DFT results

1. a-InGaZnO₄ obtained at a quenching rate of 270 K ps⁻¹, O atom (neighbours Ga at 1.80 Å (which has 4 O), Ga at 1.88 Å (5 O), In at 2.05 Å (6 O)), pristine, quenched model 4, 1 eV broadening, energies calibrated against the measured ZnO peak: r²SCAN with a full core hole (remark: such values missed their lab check; a learned potential made the glass) leading-edge position of the O K-edge XAS at σ_abs = 0.25 Mb 532.82 eV, centroid energy of the O K-edge absorption spectrum between 528 and 548 eV 538.97 eV, E_peak (O K-edge XAS, peak 1 of 3) 535.5 eV, O K-edge NEXAFS peak energy (2nd peak out of 3) 539.0 eV, O K-edge XAS peak energy E_peak (3rd of 3) 547.0 eV
2. cubic diamond (carbon), carbon self-interstitial adjacent to a carbon self-interstitial, most stable configuration of each charge state: DD-r²SCAN lowest eigenvalue of the elastic dipole tensor in charge state -1, with the Fermi level at the VBM (positive for lattice expansion) 32.0 eV, second-largest principal value of the elastic dipole tensor Pij at q = -1 with the Fermi level at the valence band edge (positive sign for expansion) 59.8 eV, largest elastic dipole eigenvalue at charge -1, Fermi energy at the valence-band maximum (positive if the lattice expands) 92.5 eV
3. Al3Sc (Pm-3m), Si on Sc's site: optB86b-vdW on r²SCAN geometries (remark: not checked against measurements) E_sol(Si), μ_Si = E_bulk(Si), μ_Sc = E_bulk(Sc) 3.28 eV
4. dissociation of adsorbed Ta(CH₃O)₃N to adsorbed Ta(CH₃O)₂N and CH₃O on N-terminated ε-TaN(10-11): harmonic transition-state theory on optB88-vdW//rev-vdW-DF2 (remark: the same calculation in rev-vdW-DF2 missed its lab check on barriers) log10 k_fwd (s⁻¹) at 200 °C 7.0, log10 k_fwd (s⁻¹) at 300 °C 7.9, log10 k_fwd (s⁻¹) at 400 °C 8.4, log10 of the site-normalized backward rate constant in s⁻¹ at unit coverages, 300 °C 2.0
5. NbAs (I41md), free-standing 1.13 nm thick (112) film, 10 atomic layers, unlike faces with the top one Nb-terminated, 300 K, current along [11-1]: PBEsol on rescaled r²SCAN geometries (remark: not checked against measurements; functionals differ widely on its moments) ballistic conductance per unit width for a Fermi level shift of -0.2 eV 2.66 G₀/nm, ballistic conductance per unit width for a Fermi level shift of -0.1 eV 3.73 G₀/nm, ballistic conductance per unit width for a Fermi level shift of +0.1 eV 3.11 G₀/nm, ballistic conductance per unit width for a Fermi level shift of +0.2 eV 3.82 G₀/nm
6. gas-phase reaction SiHCl3 + H2O → SiCl3(OH) + H2: PBE0-D3(BJ) imaginary frequency of the transition state (absolute value) 1361 cm⁻¹, d(O-H) of the breaking bond in the transition state 1.142 Å, d(Si-H) of the breaking bond in the transition state 1.677 Å, forming H-H bond length in the transition state 1.120 Å, internuclear distance of the partially formed Si-O bond in the activated complex 1.796 Å
7. reaction Ta(N(CH3)2)2* → Ta(N(CH3)2)* + N(CH3)2* on Al-terminated Al3Ta(110): rev-vdW-DF2 (remark: this method puts whole depositions too far uphill) reaction energy E_rxn, non-interacting separate adsorbates 0.36 eV
8. single tin solute atom on a substitutional site 4.6 Å below the (111) surface of platinum: BEEF-vdW on rescaled rev-vdW-DF2 geometries (remark: the same calculation in rev-vdW-DF2 missed its lab check on pure metals) substitution energy referenced to solid α-Sn and solid Pt -1.37 eV